Calculated properties

Crystal  Symmetry  Case  measured  Method  Remark  Magnetic moment per atom [μB/atom]
Ti2V2C3  C2/m  (001) surface, 9.9 Å film  -  r²SCAN  -  0.17
tetragonal Fe3Co2Ni(110) surface  P4mm, No. 99  6.9 Å slab  -  PBEsol  -  1.99
BaIrPdO6  P312  -  -  PBEsol  -  0.30
tetragonal Sc4TiIn5  P4/mmm, No. 123  -  -  PBEsol  doubtful: two programs disagree under PBEsol  0.16
rhombohedral VCoSi(11-20) surface  R-3m, No. 166  7.5 Å slab  -  GAM  doubtful  0.35
tetragonal ZrCo2As2  P4/nmm, No. 129  -  -  MS0  -  0.13
orthorhombic Mn2CoAl2B2  Cmmm, No. 65  -  -  LDA  -  0.14
rhombohedral VMn3Te8  R-3m, No. 166  two-dimensional (2D) nanosheet, 2L  -  r2SCAN+rVV10  -  0.89
rhombohedral FePd3  R-3m, No. 166  -  FePd3 (Cu3Au type, Pm-3m): saturation moment per atom 1.1 μB (polycrystal, atomically ordered, extrapolated to 0 K, magnetisation)  MS-PBEl  -  1.01
Co5Pd  P-3m1  (10-10) surface, 8.8 Å film  -  HSE06  doubtful: the cells may be in different spin or electronic states, so their differences needn't come from the stated change  1.71
MoO2  -  (111) film, about 8 Å thick, with Se for the outermost O  -  r²SCAN  -  0.21
Ce2Ni2Sn  Immm  (010) surface, 5.8 Å film  -  PBEsol  -  0.10
FePd2Zn  -  slab cut parallel to the (110) plane, ca. 8 Å thick  -  vdW-DF-cx  -  0.84
NpBr3  P63/m  -  -  HISS  -  1.00
TiFe2Al5  I4/mmm  (100) surface, 5.9 Å film  -  r²SCAN  -  0.70
IrIn2BiO8  Cmmm  -  -  r²SCAN  not the ground state  0.17
rhombohedral Co4Pd(11-20) surface  R-3m, No. 166  8.9 Å slab  -  HSEsol  doubtful: the cells may be in different spin or electronic states, so their differences needn't come from the stated change  1.66
tetragonal PrCoGe(100) surface  P4/nmm, No. 129  4.1 Å slab  -  PBEsol+SOC  doubtful: the cells may be in different spin or electronic states, so their differences needn't come from the stated change  0.65
trigonal KLiMnCl6(11-20) surface  P312, No. 149  9.3 Å slab  -  HSE06  -  0.33
KNaLi2Ti2Cr2Se8  C2/m  -  -  WC  -  0.50
tetragonal YMnSiN(100) surface  P4/nmm, No. 129  3.6 Å slab  -  vdW-DF2  -  0.00
trigonal Fe2Al  P-3m1, No. 164  -  -  PBEsol  -  1.38
tetragonal Fe2Pt3Ni(110) surface  P4/mmm, No. 123  5.7 Å slab  -  r²SCAN  -  1.48
trigonal MgSnCoF6  P312, No. 149  -  -  HSE06  -  0.33